Computed values

1. low-density non-crystalline InGaZnO4 (mass density 5.53 g/cm³), In atom (with a share of the trapped electrons; neighbours O at 2.15, 2.15, 2.15 and 2.47 Å; nearest metal In at 2.75 Å; 2.03 Å from the defect) at an O vacancy (charge 0; the missing O was bonded to 2 In and 1 Ga; nearest metals In at 1.5 Å, In at 2.0 Å, Ga at 2.9 Å, Ga at 3.2 Å and In at 3.2 Å): r²SCAN (remark: such values missed their lab check, which had only other elements; a learned potential made the glass) quadrupole coupling C_Q of ¹¹⁵In -281 MHz, field-gradient asymmetry η 0.65